HSE gives V_Ge near the Al₂O₃/Ge(001) interface (3.3 Å into the Ge from interface 1, the upper (001) face of Ge against Al2O3, at a site bonded to 4 Ge) (remark: one site in one model; one charge is only metastable; not converged with the cell's size; this method missed its lab check) a vertical charge transition level above the Ge VBM (charge -2 → -3) of 0.83 eV, an E_rel (q: -2 → -3, after the vertical transition) of 0.11 eV, a vertical charge transition level above the Ge VBM (charge -3 → -2) of 0.61 eV, an E_rel (q: -3 → -2, after the vertical transition) of 0.11 eV and a ΔQ between the relaxed geometries of charge states -2 and -3 of 2.7 amu^½ Å.